Simulation summary

## beta-Si3N4, Re_Si, net spin moment: 0 μB for charge -1, 1 μB for charge -2, metastable defect configuration for charge -1
HISS results
remark: one charge is never the lowest (negative U); such values missed their lab check
relaxation energy (charge -1, from the geometry of charge -2): 0.93 eV
Huang Rhys factor (charge -1, from the geometry of charge -2): 22
effective phonon energy (charge -1, along the -1/-2 configuration coordinate): 35 meV
relaxation energy (charge -2, from the geometry of charge -1): 0.88 eV
Huang Rhys factor (charge -2, from the geometry of charge -1): 22
effective phonon energy (charge -2, along the -1/-2 configuration coordinate): 33 meV

## diamond cubic Si, Zn_Si, total magnetic moment 2 μB for q = 0 and 1 μB for q = -1
DD-r2SCAN results
remark: the spin is unsure; from an extrapolated curve; such values missed their lab check
relaxation energy (charge 0, from the geometry of charge -1): 0.08 eV
Huang Rhys factor (charge 0, from the geometry of charge -1): 4.2

## m-HfO2, In_Hf, total magnetic moment 2 μB for q = +1 and 1 μB for q = 0
HISS results
remark: the same atoms are lower as another defect; from an extrapolated curve; such values missed their lab check
relaxation energy (charge +1, from the geometry of charge 0): 1.32 eV
Huang Rhys factor (charge +1, from the geometry of charge 0): 42

## α-quartz SiO2 (space group P3_221), Pt_i, total magnetic moment 0 μB for q = 0 and 1 μB for q = -1
hybrid DFT (HSE06) results
remark: one charge is never the lowest (negative U); such values missed their lab check
relaxation energy (charge 0, from the geometry of charge -1): 2.04 eV

## wurtzite GaN (space group P6_3mc), As_N, total magnetic moment 1 μB for q = +1 and 0 μB for q = 0
DFT (r2SCAN) results
remark: from an extrapolated curve; such values missed their lab check
relaxation energy (charge +1, from the geometry of charge 0): 0.26 eV
Huang Rhys factor (charge +1, from the geometry of charge 0): 5.5